Calculated properties

## rhombohedral Rh2RuAl4 (R3m, no. 160), +2% biaxial strain in (0001), no Poisson relaxation
HSE results
E_strain: 11.55 meV per atom
mean in-plane normal stress in the tension-positive convention: 6.043 GPa

## monoclinic Cd6S2SeTe3 (Cm, no. 8), +2% equibiaxial strain in (001)
Stillinger-Weber (force field) results
E_strain: 6.111 meV per atom
mean in-plane normal stress in the tension-positive convention: 1.640 GPa

## tetragonal TaMo8 (I4/mmm, no. 139), +1.5% equibiaxial strain in (100)
SevenNet-0 (machine-learned potential) results
E_strain: 4.837 meV per atom
mean in-plane normal stress in the tension-positive convention: 3.185 GPa

## orthorhombic Cr4Fe2AlGa (Pmmn, no. 59), -3% biaxial strain in (010), no Poisson relaxation
GGA-PBEsol results
E_strain: 40.14 meV per atom
mean in-plane normal stress in the tension-positive convention: -20.36 GPa

## CsCl-type IrAl, +0.75% equibiaxial strain in (111)
SCAN+rVV10 results
E_strain: 3.616 meV per atom
mean in-plane normal stress in the tension-positive convention: 4.178 GPa

## rhombohedral TiWCo9Cu (R3m, no. 160), uniaxial strain ε = -0.75% along [1-100]
EAM (force field) results
E_strain: -0.013 meV per atom
tension-positive uniaxial stress: 0.061 GPa

## rhombohedral NiCo4Ge2 (R-3m, no. 166), +1.5% equibiaxial strain in (0001)
SevenNet-l3i5 (machine-learned potential) results
E_strain: 5.825 meV per atom
mean in-plane normal stress in the tension-positive convention: 4.954 GPa

## orthorhombic Zr3Ga4 (Immm, no. 71), +0.5% equibiaxial strain in (001)
MACE-MPA-0 (machine-learned potential) results
E_strain: 0.669 meV per atom
mean in-plane normal stress in the tension-positive convention: 1.128 GPa

## MnCo2InN (P4/mmm), +1.6% uniaxial strain along [001]
r²SCAN results
remark: doubtful
E_strain: 2.918 meV per atom
tension-positive uniaxial stress: 4.883 GPa

## Sn3Ge12Si (R3m), +1.6% biaxial strain in the (0001) plane, other dimensions held
HSE results
E_strain: 6.517 meV per atom
mean in-plane normal stress in the tension-positive convention: 2.452 GPa

## B2 CoFe (Pm-3m, no. 221), +4.5% biaxial strain in (110), no Poisson relaxation
EAM (force field) results
E_strain: 55.43 meV per atom
mean in-plane normal stress in the tension-positive convention: 15.50 GPa

## tetragonal Ta7Mo (I4/mmm, no. 139), +1.5% equibiaxial strain in (001)
TM results
remark: doubtful
E_strain: 5.547 meV per atom

## orthorhombic Al4CO4 (Cmc2_1, no. 36), uniaxial strain ε = +1.5% along [001]
GGA-PBEsol results
E_strain: 1.261 meV per atom
tension-positive uniaxial stress: 2.274 GPa

## tetragonal Zr3TiO8 (I-42m, no. 121), +0.8% equibiaxial strain in (001)
GGA-PBEsol results
E_strain: 1.975 meV per atom
mean in-plane normal stress in the tension-positive convention: 3.949 GPa

## tetragonal Cu2MoSe4 (I-42m, no. 121), +1.2% shear deformation between [100] and [001]
LDA results
E_strain: 0.109 meV per atom
τ: 0.140 GPa

## fcc Cu, uniaxial strain ε = +1.5% along [001]
GFN1-xTB (tight binding) results
E_strain: 0.400 meV per atom
tension-positive uniaxial stress: 0.601 GPa

## Zr3Pt2Si4 (C2/m), +0.75% biaxial strain in the (010) plane
PET-OMat-S (machine-learned potential) results
E_strain: 1.085 meV per atom
mean in-plane normal stress in the tension-positive convention: 1.377 GPa

## trigonal Pb3Sn3S4Se2 (P3m1, no. 156), uniaxial strain ε = -3% along [11-20]
r2SCAN+SOC results
remark: doubtful: the cells may differ in a second way, such as a distortion that only some of them made, so their differences needn't come from the stated change
E_strain: 3.029 meV per atom

## orthorhombic Pt5Cu2Al7 (Cmmm, no. 65), -2.4% equibiaxial strain in (001)
GGA-PBEsol results
remark: doubtful
E_strain: 9.264 meV per atom

## y-Y2Si2O7, -0.5% equibiaxial strain in (010)
MACE-MPA-0 (machine-learned potential) results
E_strain: 0.356 meV per atom
mean in-plane normal stress in the tension-positive convention: -0.852 GPa

## wolframite-type NiMoO4, uniaxial strain ε = +1.6% along [010]
SevenNet-0 (machine-learned potential) results
E_strain: 0.919 meV per atom
tension-positive uniaxial stress: 1.693 GPa

## tetragonal Mg2SnSiN4 (I-4, no. 82), -1.5% equibiaxial strain in (001)
PBEsol+D3 results
E_strain: 2.054 meV per atom
mean in-plane normal stress in the tension-positive convention: -1.833 GPa

## tetragonal Pb2SeS (P4/mmm, no. 123), +0.75% equibiaxial strain in (001)
GGA-PBEsol results
E_strain: 1.340 meV per atom
mean in-plane normal stress in the tension-positive convention: 1.086 GPa

## L12 VCo3, +1.6% equibiaxial strain in (001)
MEAM (force field) results
E_strain: 4.162 meV per atom
mean in-plane normal stress in the tension-positive convention: 3.660 GPa

## Hg3TeSe2 (Cmc21), -3% uniaxial strain along [001]
r²SCAN results
E_strain: 5.139 meV per atom
tension-positive uniaxial stress: -1.684 GPa

## SbOBr (P4/nmm), +4.5% biaxial strain in the (001) plane
r2SCAN+D3(BJ) results
E_strain: 38.09 meV per atom
mean in-plane normal stress in the tension-positive convention: 6.540 GPa

## Ni2SiO4 (Fd-3m), +3% biaxial strain in the (001) plane
MACE-MPA-0 (machine-learned potential) results
E_strain: 19.84 meV per atom
mean in-plane normal stress in the tension-positive convention: 10.33 GPa

## Nb7Mo (P4/mmm), -0.75% biaxial strain in the (110) plane
GFN1-xTB (tight binding) results
E_strain: 1.074 meV per atom
mean in-plane normal stress in the tension-positive convention: -1.433 GPa

## trigonal InGaP2 (P3m1, no. 156), +3% equibiaxial strain in (0001)
GGA-PBEsol results
E_strain: 18.60 meV per atom
mean in-plane normal stress in the tension-positive convention: 4.252 GPa

## TiSn3Se8, 2D sheet, +0.75% in-plane uniaxial strain perpendicular to the shortest lattice vector
r²SCAN results
E_strain: 0.472 meV per atom
uniaxial membrane stress (negative in compression): 0.442 N/m

## monoclinic Y4Si5Ge (C2/m, no. 12), uniaxial strain ε = -1% along [001]
MACE-MPA-0 (machine-learned potential) results
E_strain: 0.731 meV per atom
tension-positive uniaxial stress: -1.150 GPa

## tetragonal Mg3BN3 (P4/mmm, no. 123), +0.75% equibiaxial strain in (100)
WC results
E_strain: 1.162 meV per atom
mean in-plane normal stress in the tension-positive convention: 2.239 GPa